{"formula": "Li3InBr6", "sg": "C2/c", "xc": "r2SCAN+rVV10", "magnetic moment per atom [μB per atom]": 0.00}